Calculated properties

1. an extra Au atom in amorphous InGaZnO4, charge +2, Fermi level at mid-gap, mean over cells' lowest sites: PBEsol on r2SCAN geometries (remark: not checked against measurements; a learned potential made the glass; charge or spin leaves the guest in some cells; this method may prefer other sites) solution energy referenced to bulk Au 0.80 eV, E_sol vs. isolated Au atom -2.94 eV
2. α-aluminum oxide (R-3c, #167), Mg incorporated on the Al sublattice adjacent to Y incorporated on the Al sublattice (Mg_Al–Y_Al), charge 0, spin 1/2, about C1 symmetry, nucleus: Y with 8 O at 2.07 to 3.05 Å, part of the defect, 4.12 Å from the atom with the most spin: r2SCAN on HSE06 geometries (remark: the isotropic part lacks core polarization) A_iso(⁸⁹Y) -13.1 MHz, Y-89 axial HFCC b (A∥ = a_iso + 2b) -5.40 MHz